Computed values

We ran B3LYP-D4/C-PCM with no outer waters on the aqueous species CuBr(H2O)4⁺ (square pyramidal, doublet) and found that its bond length from Cu to Br is 2.416 Å, its shortest bond length from Cu to water is 2.015 Å and its longest bond length from Cu to water is 2.258 Å.